First-principles data

At the r2SCAN level, Be2GeO4 (Pnma) shows a K0 of 122 GPa.